r2SCAN meta-GGA gives polar orthorhombic (Pca21) HfO2 with La on 12.5% of the cation sites and compensating vacancies on 3.12% of the O sites, with the dopants clustered on neighbouring sites (stress-free, Hf28La4O62 cell, uniform polarization reversal through the tetragonal structure) (remark: the same calculation in r2SCAN+rVV10 missed its lab check; the polar phase is strongly distorted; real films switch at far lower fields) an intrinsic coercive field from the path's steepest slope (forward) of 5.8 MV/cm and an intrinsic coercive field from the path's steepest slope (backward) of 5.8 MV/cm.
DFT-LDA predicts that polar Pca2₁ HfO$_2$ containing In on 6.25% of cation sites together with compensating O-site vacancies on 1.56% of O sites ((001) film at +2% biaxial strain, one quasi-random Hf30In2O63 cell, uniform polarization reversal with the polar and spacer layers swapping roles) (remark: the same calculation in r2SCAN+rVV10 missed its lab check; real films switch at far lower fields) has an intrinsic coercive field from the path's steepest slope (forward) of 35.8 MV/cm and an intrinsic coercive field from the path's steepest slope (backward) of 39.0 MV/cm.
r²SCAN+rVV10 gives polar Pca2₁ Hf$_{0.75}$Zr$_{0.25}$O$_2$ containing Mg on 3.12% of cation sites together with compensating O-site vacancies on 1.56% of O sites (stress-free, one quasi-random Hf23Zr8MgO63 cell, uniform polarization reversal with oxygen crossing the cation planes, through Pbcm) (remark: this method missed its lab check; real films switch at far lower fields) an intrinsic coercive field from the path's steepest slope (forward) of 16.3 MV/cm and an intrinsic coercive field from the path's steepest slope (backward) of 16.5 MV/cm.
r2SCAN meta-GGA predicts that Pca2₁ HfO$_2$ with 6.25% Sn on the cation sites ((001) film at 0% biaxial strain, one quasi-random Hf30Sn2O64 cell, uniform polarization reversal with the polar and spacer layers swapping roles) (remark: the same calculation in r2SCAN+rVV10 missed its lab check; real films switch at far lower fields) has an intrinsic coercive field from the path's steepest slope (forward) of 16.9 MV/cm and an intrinsic coercive field from the path's steepest slope (backward) of 17.1 MV/cm.
DFT-LDA predicts that Zn and Ti co-doped wurtzite AlN (8.33% and 8.33% of cation sites, respectively) ((0001) film at -3% biaxial strain, one quasi-random Al40Zn4Ti4N48 cell, uniform polarization reversal through the layered hexagonal structure) (remark: the same calculation in r2SCAN+rVV10 missed its lab check; real films switch at far lower fields) has an intrinsic coercive field from the path's steepest slope (forward) of 45.0 MV/cm and an intrinsic coercive field from the path's steepest slope (backward) of 44.5 MV/cm.
DFT-LDA gives B and Gd co-doped wurtzite AlN (12.5% and 12.5% of cation sites, respectively) (stress-free, one quasi-random Al36B6Gd6N48 cell, uniform polarization reversal through the layered hexagonal structure) (remark: the same calculation in r2SCAN+rVV10 missed its lab check; real films switch at far lower fields) an intrinsic coercive field from the path's steepest slope (forward) of 55.4 MV/cm and an intrinsic coercive field from the path's steepest slope (backward) of 47.0 MV/cm.
DFT (PBEsol) predicts that polar orthorhombic (Pca21) HfO2 with uncompensated vacancies on 3.12% of the O sites ((001) film at -2% biaxial strain, Hf32O62 cell, uniform polarization reversal with oxygen crossing the cation planes, through Pbcm) (remark: the same calculation in r2SCAN+rVV10 missed its lab check; real films switch at far lower fields) has an intrinsic coercive field from the path's steepest slope (forward) of 20.7 MV/cm and an intrinsic coercive field from the path's steepest slope (backward) of 20.6 MV/cm.
DFT-LDA predicts that wurtzite BeO with Mg on 25% of the cation sites (stress-free, one quasi-random Be36Mg12O48 cell, uniform polarization reversal through the layered hexagonal structure) (remark: the same calculation in r2SCAN+rVV10 missed its lab check; real films switch at far lower fields) has an intrinsic coercive field from the path's steepest slope (forward) of 40.4 MV/cm and an intrinsic coercive field from the path's steepest slope (backward) of 38.3 MV/cm.
r²SCAN+rVV10 predicts that wurtzite GaN with Ca on 8.33% of the cation sites and Zr on 8.33% of the cation sites ((0001) film at 0% biaxial strain, one quasi-random Ga40Ca4Zr4N48 cell, uniform polarization reversal through the layered hexagonal structure) (remark: this method missed its lab check; real films switch at far lower fields) has an intrinsic coercive field from the path's steepest slope (forward) of 34.9 MV/cm and an intrinsic coercive field from the path's steepest slope (backward) of 34.0 MV/cm.
r²SCAN+rVV10 gives polar Pca2₁ HfO$_2$ containing Ag on 6.25% of cation sites together with compensating O-site vacancies on 4.69% of O sites (stress-free, one quasi-random Hf30Ag2O61 cell, uniform polarization reversal with oxygen crossing the cation planes, through Pbcm) (remark: this method missed its lab check; real films switch at far lower fields) an intrinsic coercive field from the path's steepest slope (forward) of 24.1 MV/cm and an intrinsic coercive field from the path's steepest slope (backward) of 17.9 MV/cm.
r2SCAN meta-GGA predicts that polar o-HfO$_2$ co-doped on the cation sublattice with Y (6.25%) and Ta (6.25%) ((001) film at -2% biaxial strain, one quasi-random Hf28Y2Ta2O64 cell, uniform polarization reversal with oxygen crossing the cation planes, through Pbcm) (remark: the same calculation in r2SCAN+rVV10 missed its lab check; real films switch at far lower fields) has an intrinsic coercive field from the path's steepest slope (forward) of 21.4 MV/cm and an intrinsic coercive field from the path's steepest slope (backward) of 21.7 MV/cm.
DFT-LDA predicts that polar orthorhombic (Pca21) ZrO2 with Y on 3.12% of the cation sites and V on 3.12% of the cation sites (stress-free, one quasi-random Zr30YVO64 cell, uniform polarization reversal with oxygen crossing the cation planes, through Pbcm) (remark: the same calculation in r2SCAN+rVV10 missed its lab check; real films switch at far lower fields) has an intrinsic coercive field from the path's steepest slope (forward) of 13.6 MV/cm and an intrinsic coercive field from the path's steepest slope (backward) of 12.8 MV/cm.
DFT (PBEsol) gives polar o-HfO$_2$ co-doped on the cation sublattice with Si (3.12%) and Ce (3.12%) (stress-free, one quasi-random Hf30SiCeO64 cell, uniform polarization reversal with the polar and spacer layers swapping roles) (remark: the same calculation in r2SCAN+rVV10 missed its lab check; another path to the same state is lower; real films switch at far lower fields) an intrinsic coercive field from the path's steepest slope (forward) of 12.6 MV/cm and an intrinsic coercive field from the path's steepest slope (backward) of 13.0 MV/cm.
r2SCAN meta-GGA predicts that Sr and Hf co-doped wurtzite GaN (4.17% and 4.17% of cation sites, respectively) (stress-free, one quasi-random Ga44Sr2Hf2N48 cell, uniform polarization reversal through the layered hexagonal structure) (remark: the same calculation in r2SCAN+rVV10 missed its lab check; real films switch at far lower fields) has an intrinsic coercive field from the path's steepest slope (forward) of 35.8 MV/cm and an intrinsic coercive field from the path's steepest slope (backward) of 34.5 MV/cm.
DFT (PBEsol) gives Pca2₁ ZrO$_2$ with 6.25% Ce on the cation sites ((111) film at +1% biaxial strain, one quasi-random Zr30Ce2O64 cell, uniform polarization reversal with the polar and spacer layers swapping roles) (remark: the same calculation in r2SCAN+rVV10 missed its lab check; real films switch at far lower fields) an intrinsic coercive field from the path's steepest slope (forward) of 7.9 MV/cm and an intrinsic coercive field from the path's steepest slope (backward) of 7.8 MV/cm.
r²SCAN+rVV10 gives Pca2₁ Hf$_{0.25}$Zr$_{0.75}$O$_2$ with 3.12% Si on the cation sites (stress-free, one quasi-random Zr24Hf7SiO64 cell, uniform polarization reversal with oxygen crossing the cation planes, through Pbcm) (remark: this method missed its lab check; real films switch at far lower fields) an intrinsic coercive field from the path's steepest slope (forward) of 16.9 MV/cm and an intrinsic coercive field from the path's steepest slope (backward) of 17.5 MV/cm.